Simulation summary

## TiTaGeSi$_{3}$ (C2, no. 5)
DFT-PBEsol results
remark: doubtful: it includes the strain energy of another functional's geometry
enthalpy of mixing ΔH$_{mix}$ from the C2 end members Ti$_{2}$GeSi$_{3}$ and Ta$_{2}$GeSi$_{3}$: -17.13 meV/atom